Computed values

We ran r2SCAN+D3(BJ)-ATM on the (11-20) face of Ti₂PdN in P6₃/mmc, No. 194 (4.4 Å slab) and found that its vacuum work function is 3.67 eV.

When a neutral missing Zr atom in ordered Zr₀.₅Ti₀.₅SeTe in P3m1, No. 156 (cell size N_atoms = 24) is calculated with TASK, the mean density of states in a window of roughly ±0.4 eV centred on EF is 0.232 states/eV per atom.

When Cd substituting for In in InSnVBr6 in P312 (1 in 6) is calculated with r2SCAN50, the theoretical widest gap in the density of states around EF is 2.259 eV, the total magnetization of the cell is 13 μB and the largest local magnetic moment (spin contribution) is 2.654 μB.

When the (010) face of SrCoTeO₅ in C2/c, No. 15 (9.4 Å slab) is calculated with HSE06, the total magnetic moment per atom is 0.38 μB/atom.

We ran LDA on Au₄Cu in I4/mmm, No. 139 (remark: doubtful: it includes the strain energy of another functional's geometry) and found that its E_form is -0.01 eV/atom.

We ran PET-OMat-S (machine-learned potential) on TiWCoRu₅Al₄ in Pmm2, No. 25 and found that its volume is 13.8 A^3/atom.

We ran PBEsol on Cu₂ZnBr₄ in I-42m, No. 121 and found that its C13 is 19.88 GPa, its C33 is 33.06 GPa, its C44 is 17.21 GPa, its Poisson's ratio νH in the Hill approximation is 0.292, its longitudinal wave velocity of the polycrystalline aggregate is 2.798 km s⁻¹ and its speed of sound (shear waves, polycrystal) is 1.518 km s⁻¹.

We ran GAM on Ru₂PtCuAl₂ in P4/mmm, No. 123 and found that its mean density of states in a window of roughly ±0.2 eV centred on EF is 0.971 states/eV per atom.

We ran PBEsol on the (110) surface of V3S4 in C2/m (12.2 Å film) (remark: not the ground state) and found that its total magnetic moment per atom is 0.33 μB/atom.

When the (010) face of ordered In₀.₂₅Ga₀.₇₅P₀.₂₅As₀.₇₅ in P1, No. 1 (8.1 Å slab) is calculated with PBEsol, the electron affinity χ is 4.01 eV.

We ran PBEsol on substitutional Sn on the Sb site in Sr₂ZnSb₂ in Ibam, No. 72 (site fraction 1/12) (remark: doubtful: it relaxed to a cell whose proportions differ from the given one's by over 8%) and found that its ΔE_sub is 1.15 eV.

When the (100) surface of Nb6WPd in I4/mmm (9.2 Å film) is calculated with MACE-MPA-0 (machine-learned potential), the surface energy γ is 2.09 J/m^2.

We ran PBEsol on FeCo8 in I4/mmm and found that its bulk modulus B is 239 GPa.

We ran optB88-vdW on substitutional Bi on the Ge site in SrCuPtGe₂ in I-4m2, No. 119 (site fraction 1/10) (remark: doubtful: it includes the strain energy of another functional's geometry) and found that its ΔE_sub is 0.18 eV.

When a neutral missing F atom in SrSnF₆ in P312, No. 149 (vs. pure elements, 24 atoms/cell) is calculated with PBEsol, the ΔEf is 4.75 eV.

We ran PBEsol on a neutral interstitial F atom in ordered NbAs₀.₅P₀.₅ in Pc, No. 7 (vs. pure elements, 32 atoms/cell) and found that its ΔEf is -1.07 eV.